Q: What does r2SCAN+SOC give for W substituting for Nb (next to 3 C and 3 N) in TaNb2CN2 (P-6m2) (1 in 16) (remark: doubtful: it includes the strain energy of another functional's geometry)?
A: The energy of substitution is 1.55 eV.

Task: estimate the PBEsol result for Cs$_2$AgAuBr$_5$Cl (Fmm2).
Answer: E$_{form}$ -1.07 eV/atom

Task: estimate the optB86b-vdW result for SnGe$_4$C (Cm) (remark: doubtful: it includes the strain energy of another functional's geometry).
Answer: E$_{form}$ 0.38 eV/atom

Q: What does HSE12s give for the (110) face of Y-Co-Ni compound Y$_3$Co$_2$Ni (P4/mmm) (d$_{slab}$ = 7.0 Å) (remark: doubtful)?
A: The work function Φ is 3.39 eV.